Zr6NiZn2 (P-62m) by DFT-r2SCAN => mean imaginary part of the interband dielectric function from 800 to 2500 nm 41
AgGe3Te4 (Pm) by r²SCAN+rVV10 => density of states at the Fermi level with spin-orbit coupling 0.35 per eV per atom
Mg2In3Ga2 (P-1) by DFT-r2SCAN => stiffness coefficient c24 -8.0 GPa, stiffness coefficient c25 -3.7 GPa, stiffness coefficient c26 1.9 GPa, stiffness coefficient c34 -3.3 GPa, stiffness coefficient c35 3.1 GPa, stiffness coefficient c36 -5.8 GPa
PdAs2O6 (palladium metaarsenate) (Pmna) by DFT-r2SCAN => average atomic basin volume of palladium from Bader analysis 20.8 Å^3, average atomic basin volume of arsenic from Bader analysis 8.2 Å^3, average atomic basin volume of oxygen from Bader analysis 16.1 Å^3